Formula & Case & Theory & Remark & Quadrupole coupling C_Q of ¹¹⁵In [MHz] \\
\hline
InGaZnO$_{4}$ (amorphous, quench rate = 3 K/ps) & In atom (bonded to 5 O and 1 H; to 6 O without the defect; 1.93 Å from the defect) at an O vacancy holding one H (charge -1; as H on metal; the missing O was bonded to 2 In, 1 Ga and 1 Zn; nearest metals Zn at 1.7 Å, Ga at 1.7 Å, In at 2.0 Å, In at 2.3 Å and Zn at 3.2 Å) & HSE06 on r2SCAN geometries & such values missed their lab check, which had only other elements; a learned potential made the glass; it may ionize in a larger cell; metals trap two of the electrons, and in HSE06 such forms are almost never as stable as charge +1 & 199 \\